{"formula": "Ge2SiC", "sg": "P3m1, No. 156", "case": "at 1.5 GPa", "xc": "rev-vdW-DF2", "electronic density of states near the Fermi level (within about 0.2 eV) [states/eV per atom]": 0.418, "average band velocity magnitude at E_F [10⁵ m/s]": 6.228}